formula; case; method; density [g/cm³]; effective polar phonon frequency (perpendicular to c) [cm-1]; effective polar phonon frequency (along c) [cm-1]
gallium- and lutetium-codoped wurtzite AlN, with 4.17% and 4.17% of cation sites occupied, respectively; no applied stress, one SQS realization with cell contents Al₄₄Ga₂Lu₂N₄₈; r²SCAN+rVV10; 3.822; 660; 601